| compound | symmetry | method | remark | top zone-centre optical mode [cm^-1] |
|---|---|---|---|---|
| Mn₄FePtNi₄ intermetallic | P4mm | PET-OMat-S (machine-learned potential) | doubtful: it relaxed to a cell whose proportions differ from the given one's by over 8%; without LO-TO splitting | 261 |